Pb3ZrTiRuO9 (space group Amm2); PBEsol+DMFT; maximum long-time d-shell magnetic moment in the paramagnetic phase 1.508 μ_B; maximum instantaneous local moment of a d shell 1.955 μ_B
RbScTe2 (space group P63/mmc); SevenNet-0 (machine-learned potential); lowest optical-branch frequency at the BZ center (negative for an imaginary mode) 23.79 cm⁻¹
TmMn2Ge2 (space group I4/mmm), +3% biaxial strain in the (110) plane; HSE03; calculated E_g 0.00 eV
tetragonal PtCo₃Al₄ (space group P4/mmm, #123); PBEsol; average volume per atom 12.0 Å³/atom
cubic MoAg (space group Pm-3m, #221); mBEEF; heat of formation 1.04 eV per atom
hexagonal Hf₃Ni₃Ge₂Si (space group P-62m, #189); HSE06; density of states N(E) averaged over approximately E_F ± 0.2 eV 0.244 states/eV per atom
beta-Al2TiO5 (space group Cmcm), -2.4% biaxial strain in the (001) plane; r²SCAN; average volume per atom 9.9 Å³/atom
monoclinic Tl₂RuCl₂Br₄ (space group C2/m, #12); r²SCAN; magnetization M 0.22 μB/atom
rhombohedral Po₃Sb₂ (space group R-3m, #166); PET-MAD-S 1.6+D3(BJ) (machine-learned potential); average volume per atom 33.9 Å³/atom
infinite-layer NdNiO₂; LDA (VWN); magnetization M 0.75 μB/atom
Ca2ZnGe (space group Fm-3m); mBEEF; average volume per atom 24.6 Å³/atom
trigonal Cd₂Mg₄S₃Se₃ (space group P3m1, #156); PBEsol; bulk modulus K 53 GPa